| compound | symmetry | case | theory | result |
|---|---|---|---|---|
| Ba₆Ga₂O₁₀ | I4/m | - | a search for surface states (r2SCAN) | computed part of the energy gap E_g taken up by surface states 0.26 eV; computed extension of filled surface states into the gap from the valence band edge 0.26 eV; computed extension of empty surface states into the gap from the conduction band edge 0.00 eV |
| AlGeO₃ | P3̄1m | - | a search for surface states (r2SCAN) | computed part of the energy gap E_g taken up by surface states 4.10 eV |
| Be₂GeSiN₄ | Pmn2₁ | face: (0 1 0), atoms: as cut | a search for surface states (r2SCAN) | computed part of the energy gap E_g taken up by surface states 1.16 eV; computed extension of filled surface states into the gap from the valence band edge 0.22 eV; computed extension of empty surface states into the gap from the conduction band edge 0.94 eV |
| tetraboron carbide | Cm | face: (0 1 0), atoms: as cut | a search for surface states (r2SCAN) | computed part of the energy gap E_g taken up by surface states 3.05 eV; computed extension of filled surface states into the gap from the valence band edge 0.81 eV; computed extension of empty surface states into the gap from the conduction band edge 2.25 eV |
| Mg₄Te₃Se | P4̄3m | face: (1 1 0), atoms: as cut | a search for surface states (r2SCAN+rVV10) | computed part of the energy gap E_g taken up by surface states 0.52 eV; computed extension of filled surface states into the gap from the valence band edge 0.21 eV; computed extension of empty surface states into the gap from the conduction band edge 0.31 eV |
| Sc₄C₃ | I4̄3d | - | a search for surface states (r2SCAN) | computed part of the energy gap E_g taken up by surface states 0.58 eV |
| ZrMgN₂ | I4₁/amd | face: (1 0 0) | a search for surface states (r2SCAN) | computed part of the energy gap E_g taken up by surface states 0.09 eV; computed extension of filled surface states into the gap from the valence band edge 0.09 eV; computed extension of empty surface states into the gap from the conduction band edge 0.00 eV |
| Zr₂BaO₅ | Pnma | face: (1 0 0) | a search for surface states (r2SCAN) | computed part of the energy gap E_g taken up by surface states 0.44 eV; computed extension of filled surface states into the gap from the valence band edge 0.02 eV; computed extension of empty surface states into the gap from the conduction band edge 0.41 eV |